First-principles data

Formula & Case & Method & Remark & Result \\
\hline
benzaldehyde adsorbed on hydroxylated monoclinic ZrO2(-111), with 4.5 bridging OH per nm² & coverage 0.75 per nm², intact & r2SCAN+rVV10 & a bond of the surface opens & shortest bond from adsorbate O to surface Zr 2.08 angstrom; shortest bond from adsorbate C to surface O 1.51 angstrom; largest C-O bond length change upon adsorption 0.121 angstrom; largest Δr(C–C) upon adsorption 0.049 angstrom; largest C-H bond length change upon adsorption -0.010 angstrom \\
SiI2OCH3 adsorbed on Si-terminated ZrSi2(021) (axes c < a < b) & - & rev-vdW-DF2 & - & shortest O–Zr bond length between adsorbate and surface 2.43 angstrom; shortest silicon-silicon bond from adsorbate to surface 2.31 angstrom; shortest Si–Zr bond length between adsorbate and surface 3.33 angstrom; C-H bond length of the adsorbed species 1.10 angstrom; C-O bond length of the adsorbed species 1.45 angstrom; O-Si bond length of the adsorbed species 1.69 angstrom \\